Calculated properties

formula, space group, functional, result
RbHgRhCl6, Imma, HSE06, theoretical least direct gap 2.01 eV; theoretical band gap with spin-orbit coupling 1.96 eV
Mn3SeS2, "Immm, orthorhombic", HSE06, theoretical least direct gap 2.86 eV; density 4.60 g/cm³
K5Ag2Se2Cl3, "R-3m, rhombohedral", HSE06, theoretical least direct gap 1.58 eV
palladium tantalum sulfide (PdTa2S6), "C2/m, monoclinic", HSE06+D3, theoretical least direct gap 0.60 eV; density 6.71 g/cm³; energy above competing phases -25 meV/atom